Calculated properties

Compound; Space group; Theory; Remark; net magnetic moment μ [μ_B/atom]
BaV2Si4O12; C2/m; r2SCAN+U; the magnetic order is undecided; 0.00
KLiMgSiS4; I-4; r2SCAN+rVV10; -; 0.00